atomic N adsorbed on GaN(0001), with three F for every four top Ga atoms, surface coverage 0.95 /nm² by rev-vdW-DF2//r2SCAN+rVV10 (remark: not checked against measurements; the slab has an unscreened polarization field; a bond of the surface opens) -> adsorption energy (negative if bound) -2.24 eV, adsorption energy (against half a free N2 molecule) 2.92 eV
RuCl4 on CH3-precovered Ru(0001) (5.9 CH3/nm²), supercell area of 1.02 nm² by optB88-vdW//rev-vdW-DF2 (remark: the same calculation in rev-vdW-DF2 missed its lab check on clean surfaces) -> adsorption energy (negative if bound) -4.41 eV
Si-terminated HfSi(210) (lattice constants b < c < a) with adsorbed SiH3F by RPBE//rev-vdW-DF2 (remark: the same calculation in rev-vdW-DF2 missed its lab check) -> adsorption energy (negative if bound) -0.77 eV, formation energy (against HF(g), SiH4(g) and H2(g)) -1.75 eV
NH3 on CO-precovered Ir(111) (7.8 CO/nm²), supercell area of 1.03 nm² by r2SCAN+rVV10//rev-vdW-DF2 (remark: the same calculation in rev-vdW-DF2 missed its lab check on clean surfaces) -> adsorption energy (negative if bound) -1.13 eV, change in adsorption energy from the clean surface (positive if weaker) 0.35 eV
MoO2Cl2 adsorbed on Si-terminated Mo3Si(110) precovered with 5.9 I per nm², 1.35 nm² cell by optB88-vdW//rev-vdW-DF2 (remark: the same calculation in rev-vdW-DF2 missed its lab check on clean surfaces) -> adsorption energy (negative if bound) -0.74 eV
NH2 adsorbed on fluorinated anatase TiO2(001), with 4.7 terminal F per nm², coverage 0.78 per nm², intact by RPBE-D3//r2SCAN+rVV10 (remark: not checked against measurements; the real surface's reconstruction is left out) -> adsorption energy (negative if bound) -0.78 eV
HCHO/Rh(100) by rev-vdW-DF2 (remark: this method missed its lab check) -> adsorption energy (negative if bound) -1.52 eV, formation energy (against CH4(g), H2O(g) and H2(g)) 0.82 eV
EtSH adsorbed on bare Ni(100), coverage 1.04 per nm², intact by rev-vdW-DF2 (remark: the same calculation in r2SCAN+rVV10 missed its lab check; at best metastable, as a reacted form is lower in r2SCAN+rVV10) -> adsorption energy (negative if bound) -1.59 eV